Within HISS, the (110) surface plane of O$_{8}$Pb$_{2}$Ti$_{3}$ (space group C2/m) (16.0 Å slab) is found to have an E$_{vac}$ − E$_{VBM}$ of 6.43 eV.